Computed values

CdMgTiSe4 in I-4 | MACE-MPA-0 (machine-learned potential) | c$_{44}$: 12.58 GPa | Poisson's ratio (Hill): 0.246 | longitudinal wave speed c$_L$ in a polycrystal: 2.986 km/s | transverse acoustic velocity v$_T$ in polycrystalline form: 1.732 km/s | Debye temperature derived from elastic moduli: 186.3 K
trigonal Hg$_3$Zn$_5$S$_6$Te$_2$ in No. 156 | r2SCAN | c$_{44}$: 18.59 GPa | Poisson's ratio (Hill): 0.335 | longitudinal wave speed c$_L$ in a polycrystal: 3.915 km/s | transverse acoustic velocity v$_T$ in polycrystalline form: 1.950 km/s | Debye temperature derived from elastic moduli: 225.5 K
trigonal MgAl$_2$SnO$_6$ in No. 164 | MACE-MPA-0+D3(BJ) (machine-learned potential) | c$_{44}$: 53.04 GPa | Poisson's ratio (Hill): 0.264
tetragonal Ru$_8$Cu in No. 139 | PET-OMat-S (machine-learned potential) | c$_{44}$: 200.4 GPa | Poisson's ratio (Hill): 0.264 | longitudinal wave speed c$_L$ in a polycrystal: 6.256 km/s | transverse acoustic velocity v$_T$ in polycrystalline form: 3.545 km/s | Debye temperature derived from elastic moduli: 490.7 K
tetragonal Ba$_2$MgZnN in No. 123 | SevenNet-l3i5 (machine-learned potential) | c$_{44}$: 16.60 GPa | Poisson's ratio (Hill): 0.243 | longitudinal wave speed c$_L$ in a polycrystal: 3.277 km/s | transverse acoustic velocity v$_T$ in polycrystalline form: 1.911 km/s | Debye temperature derived from elastic moduli: 205.8 K
rhombohedral Ti$_2$PtNiSi$_2$ in No. 160 | PET-OMat-S (machine-learned potential) | c$_{44}$: 78.96 GPa | Poisson's ratio (Hill): 0.286 | longitudinal wave speed c$_L$ in a polycrystal: 6.179 km/s | transverse acoustic velocity v$_T$ in polycrystalline form: 3.381 km/s | Debye temperature derived from elastic moduli: 447.2 K
tetragonal Co$_3$Cu$_2$Pd$_2$Ni in No. 115 | MACE-MPA-0 (machine-learned potential) | c$_{44}$: 97.27 GPa | Poisson's ratio (Hill): 0.308 | longitudinal wave speed c$_L$ in a polycrystal: 5.083 km/s | transverse acoustic velocity v$_T$ in polycrystalline form: 2.680 km/s | Debye temperature derived from elastic moduli: 385.2 K
In4AuSb5 in R-3m | PET-MAD-S 1.6 (machine-learned potential) | c$_{44}$: 11.20 GPa | Poisson's ratio (Hill): 0.400 | longitudinal wave speed c$_L$ in a polycrystal: 2.849 km/s | transverse acoustic velocity v$_T$ in polycrystalline form: 1.164 km/s | Debye temperature derived from elastic moduli: 130.3 K
K2NiCl5 in I4mm | r2SCAN | c$_{44}$: 5.21 GPa | maximum site-projected spin moment: 0.856 μB | Poisson's ratio (Hill): 0.335 | longitudinal wave speed c$_L$ in a polycrystal: 3.204 km/s | transverse acoustic velocity v$_T$ in polycrystalline form: 1.596 km/s | Debye temperature derived from elastic moduli: 176.9 K
hexagonal Hf$_2$Co$_3$Si in No. 194 | MACE-MPA-0 (machine-learned potential) | c$_{44}$: 60.59 GPa | Poisson's ratio (Hill): 0.309 | longitudinal wave speed c$_L$ in a polycrystal: 5.122 km/s | transverse acoustic velocity v$_T$ in polycrystalline form: 2.694 km/s | Debye temperature derived from elastic moduli: 374.9 K
hexagonal Sc$_3$O in No. 182 | MACE-MPA-0 (machine-learned potential) | c$_{44}$: 53.36 GPa | Poisson's ratio (Hill): 0.265 | longitudinal wave speed c$_L$ in a polycrystal: 6.939 km/s | transverse acoustic velocity v$_T$ in polycrystalline form: 3.921 km/s | Debye temperature derived from elastic moduli: 497.6 K
trigonal FrKNaBi in No. 164 | PBEsol | c$_{44}$: 7.23 GPa | Poisson's ratio (Hill): 0.237 | longitudinal wave speed c$_L$ in a polycrystal: 2.030 km/s | transverse acoustic velocity v$_T$ in polycrystalline form: 1.192 km/s | Debye temperature derived from elastic moduli: 111.5 K
Mg3Y4Ag in P4/mmm | PET-MAD-S 1.6 (machine-learned potential) | c$_{44}$: 36.27 GPa | Poisson's ratio (Hill): 0.278 | longitudinal wave speed c$_L$ in a polycrystal: 4.284 km/s | transverse acoustic velocity v$_T$ in polycrystalline form: 2.377 km/s | Debye temperature derived from elastic moduli: 263.8 K
Hf$_2$AlC MAX phase | PET-MAD-S 1.6 (machine-learned potential) | c$_{44}$: 114.3 GPa | Poisson's ratio (Hill): 0.169 | longitudinal wave speed c$_L$ in a polycrystal: 5.303 km/s | transverse acoustic velocity v$_T$ in polycrystalline form: 3.348 km/s | Debye temperature derived from elastic moduli: 432.4 K
tetragonal Rb$_2$CdPbTe$_4$ in No. 121 | BLYP+D3 | c$_{44}$: 8.33 GPa | Poisson's ratio (Hill): 0.277 | longitudinal wave speed c$_L$ in a polycrystal: 2.544 km/s | transverse acoustic velocity v$_T$ in polycrystalline form: 1.414 km/s | Debye temperature derived from elastic moduli: 138.7 K
CdTaNi2 in P4/mmm | SevenNet-l3i5 (machine-learned potential) | c$_{44}$: 30.67 GPa | Poisson's ratio (Hill): 0.411 | longitudinal wave speed c$_L$ in a polycrystal: 3.679 km/s | transverse acoustic velocity v$_T$ in polycrystalline form: 1.430 km/s | Debye temperature derived from elastic moduli: 195.0 K
rhombohedral InAl$_3$PSb$_3$ in No. 160 | PET-OMAD-S (machine-learned potential) | c$_{44}$: 23.83 GPa | Poisson's ratio (Hill): 0.280 | Vickers hardness predicted by an empirical model: 4.141 GPa | longitudinal wave speed c$_L$ in a polycrystal: 4.526 km/s | transverse acoustic velocity v$_T$ in polycrystalline form: 2.504 km/s | Debye temperature derived from elastic moduli: 273.2 K
rhombohedral Mg$_2$LaTaO$_6$ in No. 148 | SevenNet-l3i5 (machine-learned potential) | c$_{44}$: 62.67 GPa | Poisson's ratio (Hill): 0.289 | longitudinal wave speed c$_L$ in a polycrystal: 6.289 km/s | transverse acoustic velocity v$_T$ in polycrystalline form: 3.426 km/s | Debye temperature derived from elastic moduli: 482.1 K
tetragonal Fe$_5$Tl in No. 123 | PET-OMat-S (machine-learned potential) | c$_{44}$: 60.68 GPa | Poisson's ratio (Hill): 0.334 | longitudinal wave speed c$_L$ in a polycrystal: 3.987 km/s | transverse acoustic velocity v$_T$ in polycrystalline form: 1.991 km/s | Debye temperature derived from elastic moduli: 278.6 K
tetragonal Nb$_8$Re in No. 139 | PET-OMat-S (machine-learned potential) | c$_{44}$: 15.22 GPa | Poisson's ratio (Hill): 0.432 | longitudinal wave speed c$_L$ in a polycrystal: 4.803 km/s | transverse acoustic velocity v$_T$ in polycrystalline form: 1.666 km/s | Debye temperature derived from elastic moduli: 215.8 K
trigonal CsKZn$_2$Bi$_2$ in No. 164 | PBEsol | c$_{44}$: 10.17 GPa | Poisson's ratio (Hill): 0.244 | longitudinal wave speed c$_L$ in a polycrystal: 2.708 km/s | transverse acoustic velocity v$_T$ in polycrystalline form: 1.576 km/s | Debye temperature derived from elastic moduli: 158.6 K
trigonal Ti$_2$SiMoC$_4$ in No. 156 | MACE-MPA-0 (machine-learned potential) | c$_{44}$: 52.62 GPa | Poisson's ratio (Hill): 0.331 | longitudinal wave speed c$_L$ in a polycrystal: 7.554 km/s | transverse acoustic velocity v$_T$ in polycrystalline form: 3.800 km/s | Debye temperature derived from elastic moduli: 548.0 K
tetragonal MnCo$_2$In$_3$ in No. 123 | SevenNet-0 (machine-learned potential) | c$_{44}$: 35.34 GPa | Poisson's ratio (Hill): 0.408 | longitudinal wave speed c$_L$ in a polycrystal: 3.827 km/s | transverse acoustic velocity v$_T$ in polycrystalline form: 1.510 km/s | Debye temperature derived from elastic moduli: 200.7 K
Mg4PdCu3 in P4/mmm | SevenNet-0 (machine-learned potential) | c$_{44}$: 43.03 GPa | Poisson's ratio (Hill): 0.371 | longitudinal wave speed c$_L$ in a polycrystal: 4.572 km/s | transverse acoustic velocity v$_T$ in polycrystalline form: 2.071 km/s | Debye temperature derived from elastic moduli: 277.5 K